Formula & System & Theory & Remark & Result \\
\hline
a-SiO$_2$ after densification & one Kr atom & transition-state theory on r2SCAN+rVV10 & not checked against measurements; the glass is a bond-switching model; uncertain by an order of magnitude or more; a real film may be far more permeable & 5-cell median of log₁₀ permeability at 25 °C in the dilute limit, with permeability in mol·m/(m²·s·Pa) -66.9; 5-cell median of log₁₀ permeability at 200 °C in the dilute limit, with permeability in mol·m/(m²·s·Pa) -47.6; 5-cell median of log₁₀ permeability at 400 °C in the dilute limit, with permeability in mol·m/(m²·s·Pa) -37.8; 5-cell median of log₁₀ permeability at 900 °C in the dilute limit, with permeability in mol·m/(m²·s·Pa) -27.8 \\
elementary step BH$_2$OC(CF$_3$)(CHC(CF$_3$)(O))* → BHOC(CF$_3$)(CHC(CF$_3$)(O))* + H* over the Ir(111) slab & - & rev-vdW-DF2 & the saddle has no imaginary mode on a rigid slab; the barrier may be too low, as DFT didn't follow the whole path; the barrier may be far too high, as the path may not begin at the reactant's lowest pose & stretched B-H bond length in the TS geometry (bond breaking) 1.61 Å; transition-state net Bader charge of the adsorbate -0.84 e; ZPE correction to the forward barrier -0.04 eV \\